Simulation summary

Task: estimate the r²SCAN result for ZrRuIrAl [F-43m].
Answer: Al 3p orbital occupancy per atom 2.2 and occupied Al 3p band center relative to the valence band maximum -3.88 eV